{"compound": "gamma'-MoC", "experimental value": "MoC (phase not stated): formation enthalpy = -2 kcal/mol, or -0.0434 eV/atom (298 K)", "method": "GGA-PBEsol", "ΔH_f [eV per atom]": -0.1}
{"compound": "cubic BaSnO3", "space_group": "Pm-3m", "method": "GGA-PBEsol", "ΔH_f [eV per atom]": -2.3}
{"compound": "monoclinic Cu₂SiS₃", "method": "LDA", "remark": "doubtful: it includes the strain energy of another functional's geometry", "ΔH_f [eV per atom]": -0.6}
{"compound": "ordered CuAsSe₀.₅S₀.₅", "space_group": "P2₁/c, no. 14", "system": "2:2 superlattice", "method": "GGA-PBEsol", "ΔH_f [eV per atom]": -0.1}